Simulation summary

Tetrakis(dimethylamido)hafnium adsorbed on a full inhibitor layer of butyl(dimethylamino)dimethylsilane (bound by SiMe2(nBu)(NMe2) → SiC8H20N* + ½ H2; 2.0 per nm²), less one molecule per cell, on bare W(110) (1.48 nm² cell) was studied in transition-state theory on optB88-vdW//r2SCAN+rVV10 (remark: not checked against measurements; with estimated vibrations), where its Arrhenius activation energy of molecular desorption (250 °C) equals 0.93 eV, its log10 of the rate constant of molecular desorption in s⁻¹ (150 °C) equals 8.0, its log10 of the rate constant of molecular desorption in s⁻¹ (250 °C) equals 10.2 and its log10 of the rate constant of molecular desorption in s⁻¹ (350 °C) equals 11.6. Within transition-state theory on r2SCAN+rVV10, bis(cyclopentadienyl)dihydridomolybdenum adsorbed on a full inhibitor layer of acetylacetone (enol) (bound by Hacac + NH2* → C5H7O2* + NH3; 3.4 per nm²), less one molecule per cell, on a-Si3N4 with 4.3 NH2/nm² and 4.3 NH/nm² (1.16 nm² supercell) (remark: not checked against measurements; one patch of a glass that a learned potential made; the slab has a lower form; with estimated vibrations) is found to have a Arrhenius activation energy of molecular desorption (250 °C) of 0.63 eV, a log10 of the prefactor of molecular desorption in s⁻¹ (250 °C) of 17.0, a log10 of the rate constant of molecular desorption in s⁻¹ (150 °C) of 9.5, a log10 of the rate constant of molecular desorption in s⁻¹ (250 °C) of 10.9 and a log10 of the rate constant of molecular desorption in s⁻¹ (350 °C) of 11.9. Hf(NO3)4 adsorbed on a full inhibitor layer of acetic acid (bound by AcOH + OH* → C2H3O2* + H2O; 3.4 per nm²), less one molecule per cell, on OH-terminated amorphous SiO2 (4.1 OH nm⁻²) (1.45 nm² supercell) was studied in transition-state theory on optB88-vdW//r2SCAN+rVV10 (remark: not checked against measurements; one patch of a glass that a learned potential made; the slab has a lower form; with estimated vibrations), where its Arrhenius activation energy of molecular desorption (250 °C) equals 1.48 eV, its log10 of the rate constant of molecular desorption in s⁻¹ (150 °C) equals 2.3, its log10 of the rate constant of molecular desorption in s⁻¹ (250 °C) equals 5.6 and its log10 of the rate constant of molecular desorption in s⁻¹ (350 °C) equals 7.9. MoF6 adsorbed on bare Ru(0001) (1.01 nm² cell) was studied in transition-state theory on optB88-vdW//r2SCAN+rVV10 (remark: not checked against measurements), where its Arrhenius activation energy of molecular desorption (250 °C) equals 1.52 eV, its log10 of the rate constant of molecular desorption in s⁻¹ (150 °C) equals -0.5, its log10 of the rate constant of molecular desorption in s⁻¹ (250 °C) equals 2.9, its log10 of the rate constant of molecular desorption in s⁻¹ (350 °C) equals 5.3 and its log10 of the rate constant of molecular desorption in s⁻¹ (450 °C) equals 6.9. Within transition-state theory on r2SCAN+rVV10, tetrakis(dimethylamido)hafnium adsorbed on a full inhibitor layer of pyrrole (bound by pyrrole → C4H4N* + ½ H2; 4.0 per nm²), less one molecule per cell, on bare Cu(111) (1.48 nm² cell) (remark: not checked against measurements; the inhibitors move aside, over an unknown barrier; with estimated vibrations) is found to have a Arrhenius activation energy of molecular desorption (250 °C) of 1.22 eV, a log10 of the prefactor of molecular desorption in s⁻¹ (250 °C) of 22.3, a log10 of the rate constant of molecular desorption in s⁻¹ (150 °C) of 7.8, a log10 of the rate constant of molecular desorption in s⁻¹ (250 °C) of 10.6 and a log10 of the rate constant of molecular desorption in s⁻¹ (350 °C) of 12.4. Methylsilane adsorbed on OH-terminated amorphous HfO2 (6.7 OH nm⁻²) (1.19 nm² supercell) was studied in transition-state theory on rev-vdW-DF2//r2SCAN+rVV10 (remark: not checked against measurements; one patch of a glass that a learned potential made), where its Arrhenius activation energy of molecular desorption (250 °C) equals 0.38 eV, its log10 of the rate constant of molecular desorption in s⁻¹ (150 °C) equals 11.0, its log10 of the rate constant of molecular desorption in s⁻¹ (250 °C) equals 11.9, its log10 of the rate constant of molecular desorption in s⁻¹ (350 °C) equals 12.5 and its log10 of the rate constant of molecular desorption in s⁻¹ (450 °C) equals 12.9. Trimethylaluminium adsorbed on a full inhibitor layer of bis(dimethylamino)dimethylsilane (bound by SiMe2(NMe2)2 + H* → SiC4H12N* + C2H7N; 1.8 per nm²), less one molecule per cell, on OH-terminated amorphous Al2O3 (7.2 OH nm⁻²) (1.11 nm² supercell) was studied in transition-state theory on ωB97M-V//r2SCAN+rVV10 (remark: not checked against measurements; one patch of a glass that a learned potential made; the slab has a lower form; with estimated vibrations), where its Arrhenius activation energy of molecular desorption (250 °C) equals 1.73 eV, its log10 of the rate constant of molecular desorption in s⁻¹ (150 °C) equals -1.1, its log10 of the rate constant of molecular desorption in s⁻¹ (250 °C) equals 2.8 and its log10 of the rate constant of molecular desorption in s⁻¹ (350 °C) equals 5.5. Within transition-state theory on optB88-vdW//r2SCAN+rVV10, MoCl5 adsorbed on a full inhibitor layer of ethanol (bound by EtOH → C2H5O* + ½ H2; 6.7 per nm²) on clean TiN(100) surface (1.78 nm² supercell) (remark: not checked against measurements; each molecule is taken to wait as the bound ion; the adsorbed precursor is ionized, so this holds only at about one per cell; with estimated vibrations) is found to have a Arrhenius activation energy of molecular desorption (400 °C) of 1.34 eV, a log10 of the rate constant of molecular desorption in s⁻¹ (250 °C) of 3.9, a log10 of the rate constant of molecular desorption in s⁻¹ (400 °C) of 6.8 and a log10 of the rate constant of molecular desorption in s⁻¹ (550 °C) of 8.6.